Calculations on BaCd$_{2}$As$_{2}$ in I4/mmm, No. 139 with r2SCAN+rVV10 yield a D$_{calc}$ of 6.52 g/cc, a signed distance to the hull of all other phases (positive above) of 54 meV atom⁻¹ and a cohesion energy of 2.95 eV/atom.

With r2SCAN+rVV10, we obtain for CsHg$_{4}$Cl$_{5}$ in I4mm, No. 107 a D$_{calc}$ of 5.96 g/cc and a cohesion energy of 2.01 eV/atom.

Calculations on NiPt$_{4}$Ga$_{3}$ in Pbam, No. 55 with DFT-PBE yield a modulus of rigidity of 47 GPa and a tensile modulus of 130 GPa.

Calculations on CsCuC$_{2}$ in P4$_{2}$/mmc, No. 131 with DFT-r2SCAN yield a total magnetic moment per atom of 0.00 μB per atom.

As measured, BiAlO3 (R3c) has a density of 8.201 g/cm³ (perovskite, from unit-cell volume). With r2SCAN+rVV10, we obtain for rhombohedral perovskite BiAlO$_{3}$ a D$_{calc}$ of 8.58 g/cc, a signed distance to the hull of all other phases (positive above) of 30 meV atom⁻¹ and a cohesion energy of 5.31 eV/atom.

Calculations on Mg$_{3}$ZrCu$_{2}$ in P4/nmm, No. 129 with DFT-r2SCAN yield a D$_{calc}$ of 4.46 g/cc, a signed distance to the hull of all other phases (positive above) of 50 meV atom⁻¹, a cohesion energy of 3.17 eV/atom and a Fermi-level density of states of 0.41 per eV per atom.

With DFT-r2SCAN, we obtain for IrB2 in P63/mmc a modulus of rigidity of 108 GPa and a tensile modulus of 289 GPa.

With PBEsol+DMFT at 600 K with a fixed double counting, paramagnetic, we obtain for Co$_{5}$NiPt$_{2}$ in P4/mmm, No. 123 (double counting: fixed, kelvin: 600) a DMFT bandgap E$_{g}$ in the PM phase of 0.0 eV, a DMFT quasiparticle mass enhancement m*/m$_{b}$ of 2.9, a DMFT-calculated electronic heat capacity coefficient per f.u. of 161.8 mJ/(mol K²), a largest long-lived local moment along one axis in paramagnetic DMFT of 1.2 μB and a maximum DMFT instantaneous local moment √⟨m_z²⟩ of 1.76 μB.

With r2SCAN+rVV10, we obtain for NaC8 in P6/mmm a total magnetic moment per atom of 0.00 μB per atom.

Calculations on IrP$_{3}$H$_{6}$ in R32, No. 155 with G0W0 from r2SCAN (with r2SCAN's spin-orbit coupling added) yield a theoretical min. direct gap (G0W0, incl. SOC) of 3.98 eV and a theoretical minimum direct gap minus fundamental gap from G0W0 with spin-orbit coupling of 0.38 eV.

With r2SCAN+rVV10, we obtain for Tl$_{2}$Ca$_{3}$(CN$_{2}$)$_{4}$ in P$\bar{3}$m1, No. 164 a total magnetic moment per atom of 0.00 μB per atom.

Calculations on Ti$_{3}$SbH$_{3}$ in Pm$\bar{3}$n, No. 223 with DFT-r2SCAN yield a formation energy from the elements of -0.55 eV/atom.